{"compound": "Ru(0001), with a quarter layer of O in hcp hollows (2×2)", "system": "surface Ru atom (bonded to O and 9 Ru, and to Cl of the adsorbate; 1.1 Å below the adsorbate-free surface's top heavy atom; one of 2 alike) beside reacted MoOCl4 (split into Cl3MoO (on O and Ru) and Cl (on Ru)), coverage 0.99 per nm²", "method": "r²SCAN on r²SCAN+rVV10 geometries", "remark": "other products may be lower", "ground-state QTAIM charge of Ru [e]": 0.34, "Bader charge on core-ionised Ru, counting the hole's positive charge [e]": 0.02}
{"compound": "bare RuAl(110)", "system": "surface Ru atom (bonded to H, 6 Al and 4 Ru, and to Si of the adsorbate; 0.1 Å above the adsorbate-free surface's top heavy atom) beside reacted SiH2 (split into SiH (on Ru) and H (on Ru)), coverage 1.00 per nm²", "method": "r²SCAN on r²SCAN+rVV10 geometries", "remark": "other products may be lower", "ground-state QTAIM charge of Ru [e]": -1.81, "Bader charge on core-ionised Ru, counting the hole's positive charge [e]": -1.68}